Calculated properties

PBE0-D3(BJ)//ωB97X-D3(BJ) run on gaseous Mo(MeCp)(CO)2⁺, triplet, cation of: dicarbonyl(methylcyclopentadienyl)molybdenum (remark: the singlet is spin-contaminated, so the true gap may differ much; a ground state's spin is unsure) finished: ΔE(triplet → singlet) excluding zero-point energy = 0.04 eV
PBE0-D3(BJ)//ωB97X-D3(BJ) run on the gas-phase dissociation ZnMe(SiMe3) → ZnMe + SiMe3 (remark: not checked against measurements) finished: energy required to break the bond at T = 0 K = 2.78 eV